Simulation summary

Hf2FePt (space group P4/mmm) | r2SCAN | plasma frequency 5.23 eV | rms Fermi velocity 5.48 ×10⁵ m/s | resistivity times mean free path 10.5 ×10⁻¹⁶ Ω m² | lowest plasma frequency 4.66 eV | highest plasma frequency 5.49 eV | resistivity times mean free path along best axis 9.61 ×10⁻¹⁶ Ω m²
HfNiZn2 (space group Cmcm, #63) | r2SCAN | plasma frequency 4.45 eV | rms Fermi velocity 5.36 ×10⁵ m/s | resistivity times mean free path 13.9 ×10⁻¹⁶ Ω m² | lowest plasma frequency 1.90 eV | highest plasma frequency 5.48 eV | resistivity times mean free path along best axis 9.68 ×10⁻¹⁶ Ω m²